HSE06 on r2SCAN geometries gives an O atom (bonded to 2 Ga and 2 Zn; 3.44 Å from the defect) at an O vacancy (charge +2; the missing O was bonded to 2 In and 2 Zn; nearest metals Zn at 1.9 Å, Zn at 2.3 Å, In at 2.3 Å, In at 3.0 Å and Zn at 3.3 Å) in a-InGaZnO4 at a low density of 4.75 g/cm³ (remark: such values missed their lab check; a learned potential made the glass; the structure isn't a minimum in HSE06; includes a lasting rearrangement of the glass) a quadrupole coupling C_Q of ¹⁷O of 3.25 MHz.